Simulation summary

r²SCAN with half a core hole gives an O atom (neighbours In at 2.13 Å (which has 5 O), In at 2.15 Å (6 O), In at 2.16 Å (6 O)) in amorphous InGaZnO4 of low density (5.24 g/cm³) (defect-free, quenched sample 2, 1 eV broadening, energy scale calibrated to ZnO's measured peak) (remark: not checked against measurements; a learned potential made the glass) an O K-edge absorption cross section at the 1st of 3 peaks of 1.31 Mb, an absolute height of the 2nd of 3 peaks in the oxygen K-edge absorption spectrum of 0.81 Mb and an O K-edge XANES peak cross-section (peak 3 of 3) of 0.60 Mb.